Calculated properties

rev-vdW-DF2 run on atomic H adsorbed on Ru(10-15) precovered with 1.2 cymene per nm², 1.69 nm² cell, cymene: p-cymene finished: shortest H–Ru bond length between adsorbate and surface = 1.88 Å
hybrid DFT (HSE06) run on vacant C site near the interface of Al2O3 on 4H-SiC(0001), site bound to 4 Si in 4H-SiC, 1.4 Å from interface 1, where its (0001) silicon face meets Al2O3 (remark: one site in one model; the defect moves or rebonds away from this site; not converged with the cell's size; this method missed its lab check) finished: effective Hubbard correlation energy U of the defect at charge +3 = -0.13 eV, effective Hubbard correlation energy U of the defect at charge +2 = 1.92 eV
r2SCAN ΔSCF run on zinc-blende ZnS (F-43m), Ag on Zn's site next to a vacancy of S, charge +1, atom: Zn with 3 S at 2.24 to 2.26 Å, 2.9 Å from the defect (remark: such values missed their lab check, which had only other elements) finished: ΔBE(Zn 2p) vs. defect-free bulk = 1.07 eV, initial-state term of ΔEB(Zn 2p) (defective minus perfect crystal) = 1.05 eV, final-state contribution to the Zn 2p core-level shift relative to the perfect crystal = 0.02 eV
r2SCAN+rVV10 run on otherwise H-terminated Si(110), band of the bend of GeH bonded to Ge and two Si (2 modes per cell) at the reacting site after the step SiH3CH3(g) → SiH2CH3* + H* (at two bonded surface atoms (bare Ge and bare Ge)), simulation cell of 1.3 nm² (remark: not checked against measurements; the product may have lower forms) finished: per-cell infrared absorption intensity for light polarized normal to the surface = 1.1 km/mol
rev-vdW-DF2 run on reaction Zr(MeCp)(CH3)* → Zr(CH3)* + (MeCp)* on Al-terminated D023-ZrAl3(110) (remark: this method missed its lab check) finished: energy barrier for the surface reaction from the adsorbed initial state = 2.41 eV
r2SCAN + transition-state theory run on interstitial O in amorphous Ga-Zn oxide (Ga:Zn = 2:1), mean over sites (remark: a learned potential made the glass; not checked against measurements; a lower hop is often missed) finished: log10 k_hop for the excess oxide ion by its lowest-barrier hop, k in s⁻¹, q = -2, 100 °C = 0.5, log10 k_hop for the excess oxide ion by its lowest-barrier hop, k in s⁻¹, q = -2, 250 °C = 4.2, log10 k_hop for the excess oxide ion by its lowest-barrier hop, k in s⁻¹, q = -2, 400 °C = 6.2
hybrid DFT (HSE06) run on aluminum substituting for indium near the interface of amorphous HfO2 on amorphous In3GaZn2O8, layer: amorphous In3GaZn2O8, distance from interface 2: 0.6 Å, bonded atoms: 6 O (remark: one site in one model; shallow levels aren't counted) finished: only stable charge state within the gap of amorphous In3GaZn2O8 = 0.00 e
hybrid DFT (HSE06) run on α-quartz SiO2 (P3221), Al on Si's site next to interstitial F, net spin 1 μB at charge -1 and 0 μB at charge -2 (remark: it has rearranged away from the named sites; the pair isn't bound at some charges; such values missed their lab check) finished: free-to-bound emission linewidth at 0 K (electron capture in charge state -1) = 0.86 eV, emission FWHM at 0 K for hole capture in charge state -2 = 0.60 eV